Task: estimate the r²SCAN result for an In atom (with a share of the trapped electrons; neighbours O at 2.09, 2.12, 2.14 and 2.23 Å; nearest metal In at 2.77 Å; 5.63 Å from the defect) at interstitial H (charge -1; as a hydroxyl; nearest metals Zn at 2.4 Å, Zn at 2.4 Å, Ga at 2.5 Å, In at 2.9 Å and Ga at 2.9 Å) in a-InGaZnO4 (low density, 5.53 g/cc) (remark: not checked against measurements; a learned potential made the glass; metals trap two of the electrons, and in HSE06 such forms are almost never as stable as charge +1; includes a lasting rearrangement of the glass; without the cell's charged background, about 0.2 eV higher per unit of positive charge; with the core hole its sign may differ).
Answer: In 1s binding energy shift in the initial-state approximation, relative to the In mean in the pristine film 0.23 eV and initial-state contribution to the In 1s binding energy shift, referenced to the same atom with no defect present 0.30 eV